When PdFe (C2/m) is calculated with r2SCAN, the density of states within about 0.2 eV of the Fermi level is 0.594 states/eV per atom, the mean Fermi velocity is 4.225 10⁵ m/s, the spin polarisation near the Fermi level is -59.49 % and the largest spin moment on one atom is 3.145 μB. As measured, PdFe (CuAu type, P4/mmm) has an ordered moment of 2.9 μB (for Fe, ordered state).
We ran PBE on fluorite-type PtGa2 (Fm-3m) (+1.6% biaxial strain in the (001) plane, other dimensions held) and found that its lowest optical phonon at the zone centre (negative if imaginary) is 140.8 cm⁻¹.
We ran rigid-ion Morse (force field) on SnGeO4 (Cmmm) (at 5 GPa) (remark: without LO-TO splitting) and found that its top optical phonon is 944 cm⁻¹.
When CdZnTe2 (P3m1) is calculated with PBE, the hole mass (harmonic mean over directions) is 0.181 m_e.
When Pt3PdSi4 (Pm) is calculated with SevenNet-0 (machine-learned potential) (remark: without LO-TO splitting), the top optical phonon is 333 cm⁻¹.
We ran PET-MAD-S 1.6 (machine-learned potential) on LiAgTaNbO6 (R3) (+2% uniaxial strain along [1-100], other dimensions held) and found that its energy relative to the unstrained cell is 2.739 meV/atom and its uniaxial stress, positive in tension is 3.697 GPa.
When Al2SeS (P-6m2) is calculated with vdW-DF (remark: without LO-TO splitting), the top optical phonon is 465 cm⁻¹.
When a 2D sheet of WSSe (+3% uniaxial strain in its plane, at right angles to a shortest lattice vector, other dimensions held) is calculated with GFN1-xTB (tight binding) (remark: doubtful), the hole mass (harmonic mean over directions) is 0.733 m_e.